Within HISS, the hexagonal Ag5 Se1(10-10) surface (space group P-62m) (17.5 Å film) is found to have an average DOS within approximately ±0.2 eV of the Fermi level of 0.197 states/eV per atom.

Mg7CoGe6O21 (space group P-1) (close pair) was studied in HSE06 hybrid DFT (remark: doubtful), where its theoretical maximum gap around the Fermi energy equals 3.216 eV.

tetragonal Cu5 Pt4 (space group I4/mmm) was studied in r2SCAN meta-GGA, where its average DOS within approximately ±0.2 eV of the Fermi level equals 0.692 states/eV per atom.

Within HSE06 hybrid DFT, zirconium at the thorium position in orthorhombic Al2 C3 Th2 (space group Pnnm) (1 in 8) (remark: doubtful: it includes the strain energy of another functional's geometry) is found to have a ΔE_sub of 0.48 eV.

the tetragonal Cu3 Ni4 Zn1(100) surface (space group I4/mmm) (7.9 Å film) was studied in HSE06 hybrid DFT (remark: doubtful: it includes the strain energy of another functional's geometry), where its surface energy equals 1.68 J m⁻².

A neutral gallium monovacancy in orthorhombic Br4 Cs1 Ga1 (space group Pnma) (24-atom cell) was studied in DFT-LDA, where its net spin magnetic moment per cell equals 1 μB and its largest on-site spin moment equals 0.495 μB.

Within HSE06 hybrid DFT, monoclinic ordered Ga0.5Al0.5P0.25Sb0.75 (space group Cm) is found to have an a-axis lattice constant of 14.02 angstrom, a b lattice parameter of 4.225 angstrom, a c-axis length of 7.336 angstrom, a density of 4.577 g cm⁻³, a nearest-neighbor distance averaged over all atoms of 2.523 angstrom and a β (conventional cell) of 100.1 °.

pyrochlore Lu2Ir2O7 was studied in DFT-LDA, where its average DOS within approximately ±0.4 eV of the Fermi level equals 0.459 states/eV per atom.

the orthorhombic Ag1 F3(100) surface (space group Pnma) (8.6 Å film) was studied in DFT (PBEsol), where its surface energy equals 0.37 J m⁻².

the orthorhombic Bi1 Pd2(010) surface (space group Cmc21) (18.2 Å film) was studied in DFT (PBEsol), where its surface energy equals 0.98 J m⁻².

the tetragonal Ir2 Ni1 Sc3(101) surface (space group P4/mmm) (12.0 Å film) was studied in r2SCAN meta-GGA, where its nearest-neighbor distance averaged over all atoms equals 2.654 angstrom, its slab thickness between the outermost nuclei equals 10.74 angstrom and its minimum distance between any two atoms equals 2.538 angstrom.

Within MACE-MPA-0 (machine-learned potential), hexagonal P2 Ru1 Sc6 (space group P-62m) is found to have an enthalpy of formation of -0.86 eV atom⁻¹.

Within r2SCAN meta-GGA, the trigonal ordered YPt2In0.5Al0.5(10-10) surface (space group P-3m1) (7.7 Å film) is found to have a surface energy of 1.74 J m⁻².

Gold at the mercury position (site 1 of 4) in monoclinic ordered Cd0.125Hg0.5Zn0.375Te (space group Cm) (1 in 12) was studied in DFT (PBEsol), where its ΔE_sub equals 0.56 eV.

Within DFT (PBEsol), monoclinic Co3 O6 Rb1 (space group C2/m) is found to have an average DOS within approximately ±0.2 eV of the Fermi level of 0.666 states/eV per atom, a spin polarization near EF of -90.67 %, a G_Hill of 32.84 GPa, a polycrystalline Young's modulus (Hill) of 85.66 GPa, a largest on-site spin moment of 0.526 μB and a ν (Hill average) of 0.304.

Cesium at the barium position in hexagonal Ba1 Si2 (space group P6/mmm) (6.25% Cs) was studied in DFT (PBEsol), where its average DOS within approximately ±0.4 eV of the Fermi level equals 0.513 states/eV per atom.

monoclinic In1 La8 Mg2 (space group C2/m) was studied in DFT-LDA (remark: doubtful: it includes the strain energy of another functional's geometry), where its enthalpy of formation equals -0.11 eV atom⁻¹.

Within r2SCAN+rVV10+SOC, arsenic at the tin position (site 3 of 4) in monoclinic Au1 Ni1 Sn6 (space group C2/m) (1 in 24) is found to have an average DOS within approximately ±0.4 eV of the Fermi level of 0.446 states/eV per atom.

Within HISS+SOC, the orthorhombic Cu1 Se3 Tl1 Zr1(110) surface (space group Cmcm) (7.4 Å film) (remark: doubtful: it includes the strain energy of another functional's geometry) is found to have a surface energy of 0.40 J m⁻².

full-Heusler Co2MnGa was studied in DFT (PBEsol), where its a-axis lattice constant equals 5.636 angstrom. Experiment gives it a = 5.77 Å (L21, 298 K).

tetragonal Cu1 Hf1 Sc2 (space group P4/mmm) was studied in DFT (PBEsol), where its cell volume per atom equals 19.3 Å³/atom.

Within HSE12s, manganese at the iron position in cryolite-type Na3FeF6 (1 in 4) is found to have a theoretical electronic gap between occupied and empty levels of 4.873 eV, a net spin magnetic moment per cell of 19 μB and a largest on-site spin moment of 4.346 μB.

the tetragonal Ca1 Nb1 Rh2(110) surface (space group P4/mmm) (8.9 Å film) was studied in rVV10, where its average DOS within approximately ±0.2 eV of the Fermi level equals 0.847 states/eV per atom.

A neutral Ge-on-Ag antisite in AgCuHgGeTe4 (space group I-4) (32-atom cell, from the pure elements) was studied in mBEEF (remark: doubtful: it includes the strain energy of another functional's geometry), where its formation energy equals 1.54 eV.